Calculated properties

| Formula | Symmetry | Theory | Remark | Formation enthalpy [eV per atom] |
|---|---|---|---|---|
| LiAuTaI$_{6}$ | #146 | rev-vdW-DF2 | - | -0.74 |
| Hf$_{2}$SiGeO$_{8}$ | #10 | r2SCAN | doubtful: it includes the strain energy of another functional's geometry | -3.01 |
| Zr2InB | P63/mmc | MACE-MPA-0 (machine-learned potential) | - | -0.47 |
| ScCu$_{2}$GaO$_{4}$ | #149 | LDA | doubtful: it includes the strain energy of another functional's geometry | -2.10 |